[r2SCAN+rVV10 + spin-orbit coupling] free-standing 2H-MoTe2 monolayer with Co at the Te site (remark: such values missed their lab check): (+/0) donor level above the valence band = -0.01 eV, (+/0) donor level below the conduction band = 1.05 eV, CTL (+1/0) w.r.t. vacuum = -4.96 eV, (0/-) acceptor level above the valence band = 0.83 eV, (0/-) acceptor level below the conduction band = 0.21 eV, CTL (0/-1) w.r.t. vacuum = -4.12 eV
[r2SCAN with HSE06 band edges] indium aluminum nitride InAl7N8 (Cm, No. 8), aluminum-site bismuth, an ordered alloy, on the 2a site with 4 N neighbours at a mean 1.91 Å (remark: spin-orbit coupling matters here, and is left out; a charge may not be stable; the host's gap may be too narrow): (0/-) acceptor level above the valence band = 4.51 eV, (0/-) acceptor level below the conduction band = 0.02 eV
[DD-RSH-CAM] hafnium oxide (Pca2_1, No. 29), arsenic interstitial (remark: a lower state may be missing; this method missed its lab check): (+/-) transition level above the valence band = 4.42 eV, (+/-) transition level below the conduction band = 2.68 eV
[DD-r2SCAN] wurtzite gallium nitride, gallium-site lead, in its lowest form at each charge (remark: not checked against measurements): (+/0) donor level above the valence band = 2.90 eV, rate of change with pressure of ET − EV for the (+1/0) level = 19 meV/GPa, pressure coefficient of EC − ε(+1/0) = 19 meV/GPa
[HSE06] Cr on Pt's site in free-standing monolayer 1T-PtSe2 (remark: such values missed their lab check): (+/0) donor level above the valence band = -0.14 eV, (+/0) donor level below the conduction band = 2.11 eV, CTL (+1/0) w.r.t. vacuum = -6.27 eV, (0/-) acceptor level above the valence band = 0.62 eV, (0/-) acceptor level below the conduction band = 1.35 eV, CTL (0/-1) w.r.t. vacuum = -5.51 eV
[HSE06] diamond (carbon), substitutional nitrogen dopant paired with a substitutional oxygen dopant, in its lowest form at each charge: (+/0) donor level above the valence band = 2.47 eV, rate of change with pressure of ET − EV for the (+1/0) level = 11 meV/GPa, pressure coefficient of EC − ε(+1/0) = -6 meV/GPa
[r2SCAN with HSE06 band edges] zirconia (Pca2_1, No. 29), oxygen-site carbon, on the 4a site with 3 Zr + 1 O neighbours at a mean 2.23 Å (remark: a charge may not be stable; the host's gap may be too narrow): (3+/2+) triple donor level above the valence band = 2.78 eV, (3+/2+) triple donor level below the conduction band = 2.72 eV, (2+/+) double donor level above the valence band = 2.95 eV, (2+/+) double donor level below the conduction band = 2.54 eV
[DD-RSH-CAM] HZO (P2_1, No. 4), boron interstitial, an ordered alloy (remark: a lower state may be missing; this method missed its lab check): (3+/-) transition level above the valence band = 4.91 eV, (3+/-) transition level below the conduction band = 1.83 eV